Simulation summary

At the r²SCAN+D3(BJ) level, rhombohedral nickel(II) telluride (NiTe) (R3̄m) (uniaxial strain ε = +1% along [11̄00]) (remark: without LO-TO splitting) shows a highest phonon wavenumber at q = 0 (without LO–TO splitting) of 248 cm⁻¹.